compound	space group	case	functional	result
Zn2SnSe4	I-4, No. 82	Zn-site Li (Li_Zn), 2a site, fractional coordinates 0, 0, 0, growth limit where the defect forms most readily	r2SCAN+rVV10 with HSE06 band edges	defect formation energy at mid-gap 0.28 eV
(010)-oriented V5Ge surface	Cmmm, No. 65	top layer VGe, then V	r²SCAN	work function φ 3.9 eV